Computed values

Crystal & Space group & Case & Theory & Result \\
\hline
langasite-type BNGS & - & - & r2SCAN, harmonic & r2SCAN frequency of the lowest optical mode at Γ (negative values denote imaginary frequencies) 82 cm^-1; largest vibrational wavenumber at the Brillouin-zone centre (r2SCAN, LO shift omitted) 998 cm^-1; minimum r2SCAN phonon frequency at cell-doubling zone-boundary points (negative if imaginary) 56 cm^-1; r²SCAN minimum phonon frequency (negative if imaginary, otherwise set to 0) 0 cm^-1; highest r2SCAN phonon frequency 1032 cm^-1; r²SCAN mean phonon frequency 385 cm^-1 \\
Ca₃MnN₃ & P6₃/m & - & r2SCAN, harmonic & r2SCAN frequency of the lowest optical mode at Γ (negative values denote imaginary frequencies) 137 cm^-1; largest vibrational wavenumber at the Brillouin-zone centre (r2SCAN, LO shift omitted) 721 cm^-1; minimum r2SCAN phonon frequency at cell-doubling zone-boundary points (negative if imaginary) 69 cm^-1; r²SCAN minimum phonon frequency (negative if imaginary, otherwise set to 0) 0 cm^-1; highest r2SCAN phonon frequency 770 cm^-1; r²SCAN mean phonon frequency 315 cm^-1 \\
LiLaPd₆B & F-43m & element: Li & r2SCAN, harmonic & r2SCAN frequency of the lowest optical mode at Γ (negative values denote imaginary frequencies) 81 cm^-1; largest vibrational wavenumber at the Brillouin-zone centre (r2SCAN, LO shift omitted) 507 cm^-1; minimum r2SCAN phonon frequency at cell-doubling zone-boundary points (negative if imaginary) 60 cm^-1; r²SCAN minimum phonon frequency (negative if imaginary, otherwise set to 0) 0 cm^-1; highest r2SCAN phonon frequency 525 cm^-1; r²SCAN mean phonon frequency 177 cm^-1 \\
Zr₂N₂Te & Immm & - & r2SCAN, harmonic & r2SCAN frequency of the lowest optical mode at Γ (negative values denote imaginary frequencies) 32 cm^-1; largest vibrational wavenumber at the Brillouin-zone centre (r2SCAN, LO shift omitted) 625 cm^-1; minimum r2SCAN phonon frequency at cell-doubling zone-boundary points (negative if imaginary) -33 cm^-1; r²SCAN minimum phonon frequency (negative if imaginary, otherwise set to 0) -33 cm^-1; highest r2SCAN phonon frequency 751 cm^-1 \\